Relaxed structures from a DFT study of Ir(acac)(CO)2 adsorbed on Ir(211) precovered with 1.6 acac per nm²

They can include metastable forms and reference structures, such as a clean host or a free molecule. Learned potentials proposed many of the starting structures, and made any amorphous part.

A slab (C15H21Ir120O6), relaxed in rev-vdW-DF2 with the first 60 atoms held:
162
Lattice="13.643 0 0 -2.7286 13.3674 0 0 0 27.5" pbc="T T F"
Ir 6.822 0 6
Ir -0.273 1.337 6
Ir 6.276 2.674 6
Ir -0.819 4.01 6
Ir 5.73 5.347 6
Ir -1.364 6.684 6
Ir 5.184 8.02 6
Ir -1.91 9.357 6
Ir 4.639 10.694 6
Ir -2.456 12.031 6
Ir 2.183 0.446 6.788
Ir 8.732 1.782 6.788
Ir 1.637 3.119 6.788
Ir 8.186 4.456 6.788
Ir 1.091 5.792 6.788
Ir 7.64 7.129 6.788
Ir 0.546 8.466 6.788
Ir 7.094 9.803 6.788
Ir 0 11.139 6.788
Ir 6.549 12.476 6.788
Ir 11.187 0.891 7.575
Ir 4.093 2.228 7.575
Ir 10.642 3.565 7.575
Ir 3.547 4.901 7.575
Ir 10.096 6.238 7.575
Ir 3.002 7.575 7.575
Ir 9.55 8.912 7.575
Ir 2.456 10.248 7.575
Ir 9.004 11.585 7.575
Ir 1.91 12.922 7.575
Ir 0 0 8.363
Ir 6.549 1.337 8.363
Ir -0.546 2.674 8.363
Ir 6.003 4.01 8.363
Ir -1.091 5.347 8.363
Ir 5.457 6.684 8.363
Ir -1.637 8.02 8.363
Ir 4.912 9.357 8.363
Ir -2.183 10.694 8.363
Ir 4.366 12.031 8.363
Ir 9.004 0.446 9.151
Ir 1.91 1.782 9.151
Ir 8.459 3.119 9.151
Ir 1.364 4.456 9.151
Ir 7.913 5.792 9.151
Ir 0.819 7.129 9.151
Ir 7.367 8.466 9.151
Ir 0.273 9.803 9.151
Ir 6.822 11.139 9.151
Ir -0.273 12.476 9.151
Ir 4.366 0.891 9.938
Ir 10.914 2.228 9.938
Ir 3.82 3.565 9.938
Ir 10.369 4.901 9.938
Ir 3.274 6.238 9.938
Ir 9.823 7.575 9.938
Ir 2.729 8.912 9.938
Ir 9.277 10.248 9.938
Ir 2.183 11.585 9.938
Ir 8.732 12.922 9.938
Ir 13.347 1.334 10.718
Ir 6.243 2.669 10.717
Ir 12.794 3.997 10.719
Ir 5.698 5.339 10.719
Ir 12.255 6.687 10.712
Ir 5.155 8.016 10.713
Ir 11.703 9.359 10.722
Ir 4.609 10.694 10.715
Ir 11.161 12.029 10.719
Ir 4.057 13.357 10.717
Ir 7.065 9.798 11.448
Ir 2.158 0.44 11.457
Ir 8.693 1.776 11.457
Ir 1.612 3.121 11.459
Ir 8.158 4.452 11.454
Ir 1.059 5.787 11.454
Ir 7.604 7.123 11.461
Ir 0.521 8.469 11.451
Ir -0.028 11.136 11.456
Ir 6.512 12.469 11.458
Ir 11.195 0.897 12.258
Ir 4.098 2.226 12.29
Ir 10.639 3.596 12.302
Ir 3.555 4.904 12.332
Ir 10.109 6.248 12.272
Ir 3.003 7.567 12.265
Ir 9.553 8.883 12.293
Ir 2.458 10.255 12.3
Ir 9.017 11.576 12.259
Ir 1.919 12.911 12.334
Ir -0.001 0.007 13.144
Ir 6.548 1.325 13.108
Ir 6.019 4.003 13.121
Ir 12.54 5.345 13.084
Ir 5.467 6.678 13.117
Ir -1.628 8.024 13.127
Ir 4.916 9.356 13.101
Ir 11.447 10.706 13.146
Ir 4.378 12.031 13.135
Ir -0.538 2.681 13.157
Ir 7.894 5.785 13.746
Ir 8.989 0.441 13.78
Ir 1.872 1.784 13.767
Ir 8.462 3.105 13.771
Ir 1.338 4.486 13.782
Ir 0.776 7.12 13.761
Ir 7.332 8.475 13.774
Ir 0.206 9.809 13.768
Ir 6.804 11.13 13.776
Ir -0.293 12.476 13.783
Ir 10.831 2.166 14.507
Ir 2.653 8.899 14.535
Ir 9.165 10.246 14.507
Ir 8.631 12.895 14.498
Ir 4.266 0.887 14.563
Ir 3.761 3.566 14.586
Ir 10.281 4.843 14.636
Ir 3.183 6.26 14.567
Ir 9.749 7.603 14.595
Ir 2.117 11.553 14.556
O 11.835 5.337 16.02
H 6.781 2.696 16.191
H 5.69 8.802 16.196
H 1.508 1.44 16.257
O 9.181 5.325 16.336
O 3.739 6.977 16.373
C 3.605 8.333 16.374
O 4.527 1.351 16.49
C 4.65 2.698 16.526
C 9.272 6.649 16.539
C 11.753 6.439 16.63
C 10.591 7.305 16.552
C 2.236 8.865 16.602
O 2.129 11.274 16.625
C 3.519 3.578 16.736
H 6.131 4.274 16.73
C 6.04 3.186 16.84
C 4.831 9.079 16.824
H 4.692 10.167 16.759
H 7.179 6.945 16.899
H 1.551 8.088 16.957
H 3.801 4.583 17.071
H 10.664 8.24 17.113
C 2.151 3.241 17.246
C 2.013 10.171 17.229
C 1.658 1.82 17.288
H 0.114 6.165 17.353
C 8.142 7.214 17.358
H -0.527 7.869 17.404
H 8.211 8.307 17.436
C -0.761 6.802 17.539
H 2.401 1.151 17.748
O 1.452 4.162 17.664
H 0.698 1.786 17.817
H 6.271 2.909 17.885
H 5.058 8.798 17.869
H 8.176 6.772 18.369
H -1.081 6.667 18.587
H 0.534 9.886 18.735
C 1.585 10.218 18.664
H 1.654 11.242 19.05
H 2.181 9.528 19.278
